Simulation summary

Task: estimate the r2SCAN result for an I dopant on a Te site (ITe) in tetragonal Hf₃Te₂ [I4/mmm, No. 139] (1 in 10).
Answer: N(E) within ~0.4 eV of E_F 0.502 states/eV per atom